Computed values

Q: What does HSE06 hybrid DFT give for SrHN (space group Cmcm)?
A: The calculated min. direct gap is 2.361 eV.

Task: estimate the LDA+SOC result for a 2D sheet of SiSe2 (space group P-4m2) (3L).
Answer: calculated min. direct gap 1.047 eV

Task: estimate the HISS result for the (10-10) CdCN2 surface (space group R-3m) (d_slab = 5.1 Å).
Answer: calculated min. direct gap 0.270 eV

Q: What does r2SCAN meta-GGA give for a (010) film of IrAsTe (about 12 Å thick, with S for the outermost Te)?
A: The calculated min. direct gap is 1.140 eV.